| Formula | Space group | System | Functional | Frequency ω at which the normalized cumulative κL of 100 nm grains reaches 50% [1/cm] | Frequency ω at which the normalized cumulative κL of 100 nm grains reaches 90% [1/cm] |
|---|---|---|---|---|---|
| ScGaAl₂O₆ | C2/c, No. 15 | temperature: 600 K | r2SCAN meta-GGA | 98 | 416 |
| LiZnPSe4 | I-4 | at 600 K | r2SCAN+rVV10 | 36 | 89 |